Calculated properties

Task: estimate the rev-vdW-DF2 result for AlI3 adsorption on Al-terminated θ-phase CuAl2(001) bearing 2.2 preadsorbed 1,1,1,5,5,5-hexafluoroacetylacetonate ligands per nm² (1.83 nm² cell, hfac: hexafluoroacetylacetonate) (remark: the surface itself rearranges; the layer rearranges into a higher form than its reference, and a lower one may exist; an adsorbed state may be short-lived; the layer has a lower arrangement that the search missed; the search may have missed a lower arrangement of the layer).
Answer: shortest bond from adsorbate I to surface Al 2.84 Å and longest Al-I bond length within the adsorbate 2.66 Å